First-principles data

formula  symmetry  system  method  remark  result
L10 CoPt  P4/mmm, tetragonal  -  PBEsol+DMFT  -  highest long-lived on-site d-electron moment in the paramagnetic (PM) phase 1.239 Bohr magnetons; largest unscreened (instantaneous) d-shell local moment 1.786 Bohr magnetons
Cr3Si-type AlMo$_3$  -  Nb-on-Al substitution (NbAl), Nb doping level: 25%  AM05  doubtful: differences from other cells or methods may come from unequal k-meshes, smearings or other settings  average DOS within approximately ±0.4 eV of the Fermi level 0.537 states/eV per atom
SrRuAlO6  P312  -  MACE-MPA-0 (machine-learned potential)  -  lowest zone-center optical phonon frequency (negative if imaginary) 96.91 cm-1
AgCuSn(110) slab  F$\bar{4}$3m, cubic  4.3 Å slab  DFT-r2SCAN  -  average nearest-neighbor distance 2.586 Å; slab thickness between the outermost nuclei 2.117 Å; separation of the closest pair of atoms 2.576 Å
MoS$_8$SnW$_2$  P$\bar{6}$m2, hexagonal  Cl-on-S substitution (ClS) (site 2 of 4), 1/24 substitution  r2SCAN+D3(BJ)  -  substitution energy 1.4 eV
TaRuGe  P-6m2  -  DFT-r2SCAN  -  formation energy per atom -0.4 eV per atom
Cu$_6$LaNi$_6$  C2/m, monoclinic  Au-on-Ni substitution (AuNi) (12-fold site), 1/12 substitution  TM  -  average DOS within approximately ±0.4 eV of the Fermi level 0.777 states/eV per atom
Al$_5$RhZr  P4/mmm, tetragonal  -  DFT-PBEsol  -  bulk modulus B$_0$ 121 GPa
Mg4IrPtSi2  P-6m2  neutral Si vacancy (next to 3 Pt), 32-atom cell, from the pure elements  PET-OMat-S (machine-learned potential)  -  E$_f$ 1.3 eV
ordered Mg$_{0.25}$Zn$_{0.75}$O  -  slab cut parallel to the (100) plane, ~11 Å thick, outermost Zn replaced by Sn  DFT-HSE06  -  calculated band gap E$_g$ 2.3 eV
lithium selenoindate(10$\bar{1}$0) slab  R$\bar{3}$m, rhombohedral  9.0 Å slab  mBEEF  doubtful: it includes the strain energy of another functional's geometry  surface energy γ 0.8 J m-2
ordered AgBr$_{0.5}$I$_{0.5}$  P6$_3$mc, hexagonal  isolated sheet, 1L  r2SCAN+D3(BJ)  -  average nearest-neighbor distance 2.777 Å; vertical height h between the lowest and highest atoms 4.069 Å; lattice constant a 4.379 Å
Ag$_2$GeSTe$_2$(010) slab  Cmc2$_1$, orthorhombic  3.6 Å slab  DFT-PBEsol  -  surface energy γ 0.2 J m-2
MgNi$_5$P$_2$(010) slab  Immm, orthorhombic  12.7 Å slab  DFT-PBEsol  -  vacuum work function 4.2 eV
Na$_2$NbO$_4$Tl(100) slab  I$\bar{4}$2m, tetragonal  11.8 Å slab  DFT-PBEsol  -  surface energy γ 0.5 J m-2
Ag$_5$Sn  R32, rhombohedral  -  AM05  -  formation energy per atom 0.0 eV per atom
PtSSe$_3$Zr  Cm, monoclinic  isolated sheet, 2 monolayers  MS-PBEl  doubtful  electron affinity (EA) 4.6 eV
Nb$_3$Ru  Fm$\bar{3}$m, cubic  Hf-on-Nb substitution (HfNb) (next to 8 Nb), 1/24 substitution  DFT-PBEsol  doubtful: the k-mesh, or the interpolation on it, may be too coarse  average DOS within approximately ±0.4 eV of the Fermi level 0.623 states/eV per atom
AuNbS3  P21/m  sheet, 2 layers  HSE06+D3  -  calculated E$_g$ (direct) 0.888 eV
ordered Ga$_{0.4}$Al$_{0.6}$N  C2/m, monoclinic  -  HSEsol  doubtful  m$_e$* 0.35 m₀
CdPbSn$_2$Te$_4$(010) slab  C2/m, monoclinic  8.8 Å slab  r2SCAN+rVV10  -  calculated E$_g$ (direct) 0.529 eV
Ag$_2$AlCuSc$_4$(11$\bar{2}$0) slab  R$\bar{3}$m, rhombohedral  11.8 Å slab  r2SCAN+D3(BJ)-ATM  doubtful: it includes the strain energy of another functional's geometry  surface energy γ 1.5 J m-2
La2Ni4InGa3  P-4m2  neutral La-on-Ga antisite (4-fold site), 30-atom cell, from the pure elements  DFT-PBEsol  -  E$_f$ 1.0 eV
Ag$_3$W$_5$  Immm, orthorhombic  -  PET-OMat-S (machine-learned potential)  -  Hill-averaged shear modulus G$_H$ 58.69 GPa; E$_{VRH}$ 160.6 GPa; VRH Poisson's ratio 0.368; longitudinal wave speed c$_L$ in a polycrystal 4.247 km s⁻¹; transverse acoustic velocity v$_T$ in polycrystalline form 1.940 km s⁻¹; Debye temperature (elastic) 255.5 K
CIn$_2$NV$_4$  P$\bar{3}$m1, trigonal  -  PBEsol+DMFT  -  highest long-lived on-site d-electron moment in the paramagnetic (PM) phase 0.311 Bohr magnetons; largest unscreened (instantaneous) d-shell local moment 1.874 Bohr magnetons
MnRhSnTi  F$\bar{4}$3m, cubic  neutral missing Sn atom (VSn), calculated in a cell of 32 atoms  rev-vdW-DF2  doubtful: the moment doesn't fit the electron count, so bands are partly filled on this k-mesh  total spin magnetic moment of the cell 3.78 Bohr magnetons; maximum site-projected spin moment 1.147 Bohr magnetons
Bi$_2$OS$_2$  P4/nmm, tetragonal  P-on-S substitution (PS) (1-fold site), P doping level: 25%  DD-RSH-CAM  doubtful: the moment doesn't fit the electron count, so bands are partly filled on this k-mesh  calculated E$_{LUMO}$ − E$_{HOMO}$ 0.000 eV; total spin magnetic moment of the cell 0.750 Bohr magnetons; maximum site-projected spin moment 0.284 Bohr magnetons
Sc2AlSi2  P4/mbm  Cd substituting for Al, 1 in 6  PET-MAD-S 1.6 (machine-learned potential)  -  substitution energy 0.5 eV
Ca$_2$Cu$_2$Ga(100) slab  Immm, orthorhombic  4.2 Å slab  DFT-HSE06  -  calculated band gap E$_g$ 0.0 eV
Co$_3$Ni$_8$(100) slab  C2/m, monoclinic  7.5 Å slab  HSEsol  -  vacuum work function 4.2 eV
CaGa$_2$Pt$_2$(100) slab  P4/nmm, tetragonal  4.1 Å slab  DFT-PBEsol  -  calculated band gap E$_g$ 0.0 eV
CaGaGeRh$_3$  P$\bar{6}$m2, hexagonal  neutral missing Ca atom (VCa), calculated in a cell of 36 atoms  vdW-DF-C09  -  average DOS within approximately ±0.4 eV of the Fermi level 0.535 states/eV per atom